Task: estimate the r2SCAN+rVV10 result for triclinic MnPt2AsF3 (space group No. 2) (remark: the magnetic order is undecided).
Answer: largest atom-resolved magnetic moment 3.79 Bohr magnetons, magnetization 0.45 T, magnitude of the spin polarization at the Fermi level 22 % and FM stabilisation energy against the most favourable competing order 0.0 meV per magnetic atom

Q: What does r2SCAN give for monoclinic VZnC (space group No. 12)?
A: The largest atom-resolved magnetic moment is 0.19 Bohr magnetons, the magnetization is 0.00 T and the magnitude of the spin polarization at the Fermi level is 1 %.

Task: estimate the r2SCAN+U result for La8Ti5ReO24 (space group R-3).
Answer: largest atom-resolved magnetic moment 1.32 Bohr magnetons, magnetization 0.00 T and FM stabilisation energy against the most favourable competing order -25 meV per magnetic atom

Task: estimate the r2SCAN+rVV10 result for trigonal Fe3InO6 (space group No. 164).
Answer: largest atom-resolved magnetic moment 3.92 Bohr magnetons, magnetization 0.00 T and FM stabilisation energy against the most favourable competing order -305 meV per magnetic atom